DFT results

* amorphous InGaZnO4 of low density (5.53 g/cm³), In atom (bonded to 6 O; to 5 O without the defect; 2.69 Å from the defect) at interstitial H (charge +1; as a hydroxyl; nearest metals Zn at 2.6 Å, In at 2.7 Å, In at 2.8 Å, Ga at 3.2 Å and Ga at 3.2 Å): LAK on r²SCAN geometries (remark: such values missed their lab check, which had only other elements; a learned potential made the glass; includes a lasting rearrangement of the glass) ¹¹⁵In nuclear quadrupole coupling constant (C_Q) -326 MHz